Calculated properties

crystal  case  method  remark  kiz (Maxwellian, Te = 2 eV) [m³/s]  kiz (Maxwellian, Te = 3 eV) [m³/s]  kiz (Maxwellian, Te = 5 eV) [m³/s]  kiz (Maxwellian, Te = 10 eV) [m³/s]
gaseous InMe2I  name: iododimethylindium  binary-encounter-Bethe (BEB) theory on Hartree-Fock orbitals with an ωB97M-V threshold  not checked against measurements  7.5e-16  5.1e-15  2.8e-14  1.2e-13
gaseous [GaH3]2  name: gallium trihydride dimer  binary-encounter-Bethe (BEB) theory on Hartree-Fock orbitals with an ωB97M-V threshold  not checked against measurements  1.6e-16  1.5e-15  1.1e-14  5.8e-14
gaseous InCl2(OPh)  name: dichloro(phenoxo)indium  binary-encounter-Bethe (BEB) theory on Hartree-Fock orbitals with an ωB97M-V threshold  not checked against measurements  6.5e-16  4.7e-15  2.9e-14  1.5e-13
gaseous TaClBr2  name: dibromochlorotantalum  binary-encounter-Bethe (BEB) theory on Hartree-Fock orbitals with an ωB97M-V threshold  not checked against measurements; Hartree-Fock's electronic state may differ from DFT's; a ground state's spin is unsure  5.3e-16  3.9e-15  2.4e-14  1.2e-13
gaseous Ru(dmbd)(CO)  name: carbonyl(2,3-dimethylbutadiene)ruthenium  binary-encounter-Bethe (BEB) theory on Hartree-Fock orbitals with an ωB97M-V threshold  not checked against measurements; Hartree-Fock's electronic state may differ from DFT's  1.1e-15  6.4e-15  3.5e-14  1.7e-13
gaseous CF3CH2OCF2CHF2  name: 1,1,2,2-tetrafluoroethyl 2,2,2-trifluoroethyl ether  binary-encounter-Bethe (BEB) theory on Hartree-Fock orbitals with an ωB97M-V threshold  not checked against measurements  2.7e-17  4.3e-16  5.3e-15  4.8e-14
gaseous Nb(NH2)  name: amidoniobium  binary-encounter-Bethe (BEB) theory on Hartree-Fock orbitals with an ωB97M-V threshold  not checked against measurements; Hartree-Fock's electronic state may differ from DFT's  1.6e-15  7.1e-15  2.8e-14  9.4e-14
gaseous Zn(acac)2  name: bis(acetylacetonato)zinc  binary-encounter-Bethe (BEB) theory on Hartree-Fock orbitals with an ωB97M-V threshold  not checked against measurements  7.5e-16  5.2e-15  3.2e-14  1.8e-13
gaseous CFBrI  name: bromofluoroiodomethyl radical  binary-encounter-Bethe (BEB) theory on Hartree-Fock orbitals with an ωB97M-V threshold  not checked against measurements  4.2e-16  3.1e-15  1.8e-14  8.5e-14
gaseous SiH2BrI  name: bromoiodosilane  binary-encounter-Bethe (BEB) theory on Hartree-Fock orbitals with an ωB97M-V threshold  not checked against measurements  5.2e-16  4e-15  2.4e-14  1.1e-13
gaseous GeMe3Br  name: bromotrimethylgermane  binary-encounter-Bethe (BEB) theory on Hartree-Fock orbitals with an ωB97M-V threshold  not checked against measurements  4.7e-16  3.7e-15  2.4e-14  1.2e-13
gaseous Ru(CO)4(PH3)  name: tetracarbonyl(phosphine)ruthenium  binary-encounter-Bethe (BEB) theory on Hartree-Fock orbitals with an ωB97M-V threshold  not checked against measurements; Hartree-Fock's electronic state may differ from DFT's  6.6e-16  4.1e-15  2.3e-14  1.2e-13